Computed values

HfSi [No. 62], hafnium on the silicon site (Hf$_\text{Si}$)
functional: RPBE + dilute-defect thermodynamics
remark: not checked against measurements
effective E$_f$ of the defect in stoichiometric material at low T: 4.85 eV

clean TiN(100) surface, reaction Ru(EtCp)(dmpd) → Ru(EtCp)* + dmpd* (Ru(EtCp)(dmpd) = (2,4-dimethylpentadienyl)(ethylcyclopentadienyl)ruthenium) at a full inhibitor layer of butanethiol (bound by BuSH → C4H9S* + ½ H2; 5.6 per nm²), less one molecule per cell,, 1.78 nm² surface unit cell
functional: rev-vdW-DF2//r2SCAN+rVV10
remark: not checked against measurements; from a constrained structure, not a true saddle; the inhibitors move aside, over an unknown barrier; the reference layer relaxed to a lower form
E$_{TS}$ − E(separated reactants): 8.22 eV
inhibitor-induced shift in transition-state energy (inhibited minus uninhibited surface, each at its best site): 7.85 eV

the reaction NH3* + O* → NH2* + OH* on Ru(10-11)
functional: optB88-vdW//rev-vdW-DF2
remark: the same calculation in rev-vdW-DF2 missed its lab check
reaction barrier referenced to the separately adsorbed reactants: 0.94 eV

amorphous SiO$_2$ surface with an OH density of 4.1 nm⁻², isopropoxodimethylaluminium adsorbed, 1.45 nm² surface unit cell
functional: rev-vdW-DF2//r2SCAN+rVV10
remark: not checked against measurements; one patch of a glass that a learned potential made; the reference surface relaxed to a lower form; the slab has a lower form
molecular adsorption energy (negative if bound): -1.62 eV

wurtzite AlN with 4.17% Ti on the cation sublattice and 4.17% C on the anion sublattice, unstressed, disorder represented by a single Al$_{46}$Ti$_2$C$_2$N$_{46}$ quasirandom cell
functional: r2SCAN+rVV10
remark: not checked against measurements
lattice constant a: 3.122 Å
unit-cell parameter c: 4.972 Å

W [No. 229], bound vacancy–boron pair, B–W coordination number 5, vacancy formation term included, B chemical potential of α-rhombohedral boron
functional: r2SCAN+rVV10 on rescaled r2SCAN geometries
remark: not checked against measurements
heat of solution without zero-point correction: 2.95 eV

the gas-phase dissociation AsHF → AsH + F
functional: r2SCAN-D4//ωB97X-D3(BJ)
remark: not checked against measurements
ΔE$_{diss}$(0 K): 4.24 eV

NiSi [No. 59], r2SCAN-optimized geometry with lattice parameters a < b < c
functional: HSE06 + Boltzmann transport with a constant mean free path
remark: not checked against measurements
transverse ordinary magnetoresistance Δρ/ρ$_0$ (three-axis mean, B × mean free path = 100 T·nm): 0.75 %
transverse ordinary magnetoresistance Δρ/ρ$_0$ (three-axis mean, B × mean free path = 1000 T·nm): 30 %
orbital magnetoresistance with field parallel to current (average of three axes, B times mean free path = 100 T nm): 0.42 %
orbital magnetoresistance with field parallel to current (average of three axes, B times mean free path = 1000 T nm): 13 %

amorphous InGaZnO4 of low density (5.53 g/cm³), O atom (bonded to 1 In, 1 Ga and 2 Zn; 2.44 Å from the defect) at an O vacancy (charge 0; the missing O was bonded to 2 In, 1 Ga and 1 Zn; nearest metals Ga at 1.4 Å, Zn at 1.6 Å, In at 2.5 Å, In at 2.9 Å and Ga at 3.1 Å)
functional: DFT-r2SCAN
remark: not checked against measurements; a learned potential made the glass; with the core hole its sign may differ
initial-state contribution to the O 1s binding energy shift from the average over O atoms in the defect-free film: 0.09 eV
O 1s binding energy shift in the initial-state approximation, relative to the same atom without the defect: 0.01 eV

gas-phase reaction Sn(OiPr)4 + HF → SnF(OiPr)3 + iPrOH
functional: transition-state theory on r2SCAN-D4//PBE0-D3(BJ)
remark: not checked against measurements; the saddle lies below the separated products; the reactants first form a complex; the barrier from the reactants' complex may be much higher
decadic logarithm of the rate per molecule (s⁻¹) at T = 400 °C with 100 Pa of the co-reactant: 6.4

surface reaction Ir(CH$_2$CHCH$_2$)$_3$* + O* ⟶ Ir(CH$_2$CHCH$_2$)$_2$(CH$_2$CCH$_2$)* + OH* on the Ir(111) slab
functional: r2SCAN+rVV10//rev-vdW-DF2
remark: this method puts whole depositions too far uphill
ΔE$_{rxn}$ (species adsorbed separately): -2.95 eV

AlHI(ads) → AlH(ads) + I(ads) on Al$_3$Sc(111) with mixed Al/Sc termination
functional: r2SCAN+rVV10//rev-vdW-DF2
remark: this method puts whole depositions too far uphill
ΔE$_{rxn}$ (species adsorbed separately): -0.20 eV

five-coordinate site of α-AlF$_3$(01-12), reaction Al(NMe2)* + F* + HNMe2(g) → Al(NMe2)2* + HF(g) at a top Al atom (originally bonded to 5 F), surface unit cell of 1.92 nm²
functional: ωB97M-V//r2SCAN+rVV10
remark: not checked against measurements; a state may be metastable
ΔE$_{uptake}$ of the ligand: 1.68 eV

one NH3 molecule on free-standing graphene with a six-atom hole (one ring) whose 6 rim atoms are replaced by N
functional: transition-state theory on RPBE-D3(0) on r2SCAN+rVV10 geometries
remark: not checked against measurements; rough, by a factor of ten or more; no tunnelling
log₁₀ of the per-pore translocation rate in s⁻¹ from gas at 25 °C and 1 bar: 0.7
log₁₀ of the per-pore translocation rate in s⁻¹ from gas at 400 °C and 1 bar: 3.1

CCCC* dissociation into CCC* and C* on the Si-terminated PtSi(011) surface (lattice parameters b < a < c)
functional: RPBE//rev-vdW-DF2
remark: not checked against measurements; the surface itself rearranges
ΔE$_{rxn}$ (species adsorbed separately): 2.30 eV

hydrogenated amorphous silicon carbonitride (a-SiCN:H, 39 at.% H, Si$_{36}$N$_{22}$C$_{28}$H$_{54}$ cell), reaction Si-C + HF → Si-F + H-C of one molecule with one Si-C bond, at one 1.89 Å bond picked for a low product, with the attacked Si bonded to 1 H, 1 N and 2 C, and the leaving C to 1 H and 3 Si at angles of 90°, 110° and 146° to the bond, at the transition state
functional: r2SCAN+rVV10
remark: the glass is a bond-switching model
partial charge of the attacked silicon from Bader analysis: 2.82 e
Bader charge of the leaving carbon: -1.90 e
net atomic charge of the molecule's F from Bader analysis: -0.81 e
Bader charge of the transferred hydrogen: 0.40 e

perovskite-phase SrHfO$_3$ with 2 lanthanum substituted for strontium and 1 strontium vacancy for every 8 formula units, lowest-energy configuration found, zero stress, space group Pm, pseudocubic axes with a ≤ b ≤ c
functional: PBEsol on r2SCAN+rVV10 geometries
remark: this method missed its lab check
high-frequency dielectric constant along a: 4.50
high-frequency dielectric constant along b: 4.49
optical dielectric constant along the c axis: 4.51

interstitial In in amorphous InGaZnO$_4$, Fermi level in the centre of the gap
functional: DD-PBE0 on r2SCAN geometries
remark: not checked against measurements; a learned potential made the glass
ground-state charge state: 3 e

monoclinic ZrO$_2$(-111) hydroxylated to 4.5 bridged OH groups/nm², O atom (in C9H17N2O3Zr; bonded to 2 O) of the adsorbed product of the step O-Zr(C5H5)(NMe2)2* + O3 → O-Zr(NMe2)2(C5H5O3)* (earlier: ZrCp(NMe2)3 binds at O-H and loses NMe2 as HNMe2), adsorption density 0.75 nm⁻²
functional: r2SCAN+rVV10
remark: the product may have lower forms
O–O bond length: 1.43 Å
height above the topmost non-hydrogen atom of the adsorbate-free surface: 5.2 Å

amorphous oxide with a metal composition of In:Ga:Zn = 1:3:2, O atom (bonded to 1 In, 1 Ga and 2 Zn; 2.18 Å from the defect) at interstitial H (charge -1; as a hydroxyl; nearest metals Zn at 2.4 Å, Zn at 2.5 Å, Zn at 2.8 Å, In at 2.9 Å and Ga at 2.9 Å)
functional: DFT-r2SCAN
remark: not checked against measurements; a learned potential made the glass; metals trap two of the electrons, and in HSE06 such forms are almost never as stable as charge +1; without the cell's charged background, about 0.2 eV higher per unit of positive charge; with the core hole its sign may differ
initial-state contribution to the O 1s binding energy shift from the average over O atoms in the defect-free film: -0.80 eV
O 1s binding energy shift in the initial-state approximation, relative to the same atom without the defect: -0.38 eV

α-Al$_2$O$_3$ [No. 167], silicon atom occupying an aluminum lattice site (Si$_\text{Al}$), charge 0, spin 1/2, about C3 symmetry, nucleus: Al with 6 O at 1.84 to 1.98 Å, 3.37 Å from the atom with the most spin, mean of 3 alike
functional: PBEsol on HSE06 geometries
remark: this charge is never the stable one
²⁷Al quadrupolar coupling constant: 2.54 MHz
spin-up minus spin-down electron count in the atom's Voronoi cell: 0.005 electrons

In-Zn-O in the amorphous phase (In:Zn at. ratio 1:1), 15 O atoms (those within 4 Å of the defect) at an O vacancy holding one H (charge -1; as H on metal; the missing O was bonded to 2 In and 1 Zn; nearest metals In at 1.6 Å, In at 1.8 Å, Zn at 2.3 Å, In at 3.2 Å and In at 3.3 Å)
functional: DFT-r2SCAN
remark: not checked against measurements; a learned potential made the glass; the structure isn't a minimum in HSE06; it may ionize in a larger cell; metals trap two of the electrons, and in HSE06 such forms are almost never as stable as charge +1; without the cell's charged background, about 0.2 eV higher per unit of positive charge
initial-state contribution to the mean oxygen 1s binding-energy shift from the same atoms in the absence of the defect: -0.04 eV

Si$_2$N$_2$O [No. 36], missing silicon atom (V$_\text{Si}$), total magnetic moment 0 μB for q = -2 and 1 μB for q = -3, metastable configuration at q = -2
functional: DFT-r2SCAN
remark: a lower electronic state was found; such values missed their lab check
Franck–Condon relaxation energy in charge state -2 after a vertical transition from charge state -3: 1.21 eV
Franck–Condon relaxation energy in charge state -3 after a vertical transition from charge state -2: 3.73 eV

substitutional Pt at a site 4.3 Å below the Rh(111) surface
functional: rev-vdW-DF2
Δz of Pt from the topmost clean-surface atoms (positive outward): -4.34 Å
off-center displacement of Pt: 0.00 Å
distance between Pt and the closest Rh atom: 2.70 Å
atoms-in-molecules (AIM) charge of platinum: -0.27 e
maximum atomic displacement d$_{max}$ in the host: 0.03 Å